First-principles data

W(NtBu)2(NMe2)2 adsorbed on bare bixbyite Y2O3(111) (coverage 0.52 per nm², intact) was studied in ωB97M-V//r2SCAN+rVV10 (remark: not checked against measurements), where its ΔE_ads (negative means binding) equals -2.90 eV. Within rev-vdW-DF2, RhCl(CO)2 adsorbed on Si-terminated MnP-type RhSi(011) (axes b < a < c) precovered with 7.6 CH3 per nm² (1.58 nm² cell) (remark: this method missed its lab check on clean surfaces; the surface itself rearranges; the layer rearranges into a higher form than its reference, and a lower one may exist; the search may have missed a lower arrangement of the layer) is found to have a binding energy to the surface (negative if bound) of -1.93 eV. Within rev-vdW-DF2, CH3 adsorbed on Si-terminated IrSi(011) (axes b < a < c) carrying 8.9 preadsorbed Cl per nm² (1.57 nm² cell) (remark: this method missed its lab check on clean surfaces) is found to have a binding energy to the surface (negative if bound) of -1.96 eV and a coverage-induced change in adsorption energy from the clean surface (positive if weaker) of 0.74 eV. SiHCl3 adsorbed on GaN(0001), with OH on three in four of the top Ga atoms and H2O on the rest (coverage 0.95 per nm², intact) was studied in HSE06-D3//r2SCAN+rVV10 (remark: not checked against measurements; the slab has an unscreened polarization field; the surface is metastable, as it has a lower form; at best metastable, as a reacted form is lower in r2SCAN+rVV10), where its ΔE_ads (negative means binding) equals -0.46 eV. RuCp2 adsorbed on hydroxylated monoclinic ZrO2(001), with 7.5 bridging OH per nm² (coverage 0.93 per nm², intact) was studied in rev-vdW-DF2//r2SCAN+rVV10 (remark: not checked against measurements), where its ΔE_ads (negative means binding) equals -0.59 eV. N2 adsorbed on fluorinated rutile SnO2(110) with 4.7 terminal and 4.7 bridging F per nm² (coverage 0.78 per nm², intact) was studied in ωB97M-V//r2SCAN+rVV10 (remark: not checked against measurements; depends on the slab's thickness), where its ΔE_ads (negative means binding) equals -0.17 eV. Within RPBE//rev-vdW-DF2, RuO4 adsorbed on Ru/Si-terminated CsCl-type RuSi(110) precovered with 12.3 O per nm² (0.97 nm² cell) (remark: the same calculation in rev-vdW-DF2 missed its lab check on clean surfaces; the surface itself rearranges; the layer rearranges into a higher form than its reference, and a lower one may exist; an adsorbed state may be short-lived; the layer has a lower arrangement that the search missed; the search may have missed a lower arrangement of the layer; may include a further rebuilding of the surface) is found to have a binding energy to the surface (negative if bound) of -2.01 eV and a coverage-induced change in adsorption energy from the clean surface (positive if weaker) of 1.14 eV. Within rev-vdW-DF2//r2SCAN+rVV10, BCl3 on Cl-terminated Ge(111), all top-layer Ge dangling bonds capped by Cl (coverage 0.80 per nm², intact) (remark: not checked against measurements) is found to have a ΔE_ads (negative means binding) of -0.25 eV. Within rev-vdW-DF2, CO adsorbed on the Hf/N-terminated HfN(100) surface (remark: this method missed its lab check) is found to have a binding energy to the surface (negative if bound) of -1.16 eV and an energy of formation from CH4(g), H2O(g) and H2(g) of 1.59 eV. Ti(OiPr)4 adsorbed on W(110), with half a layer of O in threefold hollows (2×1) (coverage 0.59 per nm², intact) was studied in vdW-DF2 (remark: not checked against measurements), where its ΔE_ads (negative means binding) equals -1.47 eV. Within rev-vdW-DF2, MoO2F2 adsorbed on the Mo(110) surface precovered with 7.1 × 10^14 CH3/cm² (1.12 nm² cell) (remark: this method missed its lab check on clean surfaces) is found to have a binding energy to the surface (negative if bound) of -3.02 eV. Within rev-vdW-DF2, WF6 adsorbed on Pt(111), with a quarter layer of O in fcc hollows (2×2) (coverage 0.94 per nm², intact) (remark: not checked against measurements) is found to have a ΔE_ads (negative means binding) of -0.29 eV. Ru(hfac)2(CO)2 adsorbed on Ru(0001) precovered with 5.0 O per nm² (1.59 nm² cell, hfac: hexafluoroacetylacetonate) was studied in optB88-vdW//rev-vdW-DF2 (remark: the same calculation in rev-vdW-DF2 missed its lab check on clean surfaces), where its binding energy to the surface (negative if bound) equals -2.35 eV and its coverage-induced change in adsorption energy from the clean surface (positive if weaker) equals 1.13 eV. W(CO)6 adsorbed on α-cristobalite SiO2(101) with 4.9 F per nm² (coverage 0.61 per nm², intact) was studied in rev-vdW-DF2//r2SCAN+rVV10 (remark: not checked against measurements), where its ΔE_ads (negative means binding) equals -0.40 eV. RhH(CO)4 adsorbed on the Rh(111) surface precovered with 7.9 × 10^14 CO/cm² (1.01 nm² cell) was studied in rev-vdW-DF2 (remark: this method missed its lab check on clean surfaces; a bond is so stretched that an adsorbate may be little more than its pieces; a ligand is bound by another atom than usual; a pose with a barely broken bond is lower; an adsorbed state may be short-lived), where its binding energy to the surface (negative if bound) equals -2.58 eV. SiH2Cl2 on clean GaSb(110) (coverage 0.63 per nm², intact) was studied in rev-vdW-DF2//r2SCAN+rVV10 (remark: the same calculation in r2SCAN+rVV10 missed its lab check; at best metastable, as a reacted form is lower in r2SCAN+rVV10), where its ΔE_ads (negative means binding) equals -0.39 eV.